Calculated properties

We ran RPBE on r2SCAN+rVV10 geometries on a shorted capacitor of polar (Pca21) Hf0.5Zr0.5O2 (001) between Ta-ended TaN(111) electrodes (8 cation planes thick, ordered alloy, rock-salt TaN strained to fit the film, abrupt single-domain model, polarization counted from cubic fluorite, with 1/2 O added and 1/2 H added for each outermost cation at its top interface, polarized toward the top interface) (remark: not checked against measurements; an electrode reconstructed; an electrode reconstructed in the reference capacitor) and found that its change in conduction band offset at the top electrode relative to the stoichiometric interface is -0.49 eV.
When a short-circuited TiN(111)/Hf0.5Zr0.5O2(001)/TiN(111) capacitor with a polar Pca2_1 film and Ti-terminated electrodes (8 cation planes thick, ordered alloy, rock-salt TiN strained to fit the film, abrupt single-domain model, polarization counted from cubic fluorite, with V in place of all the outermost cations and 1/2 O added for each outermost cation at its top interface, polarized away from the top interface) is calculated with PBEsol on r2SCAN+rVV10 geometries (remark: not checked against measurements; some inner layers became distorted; sensitive to spin; the reference film became distorted at an interface), the change in conduction band offset at the top electrode relative to the stoichiometric interface is 1.11 eV.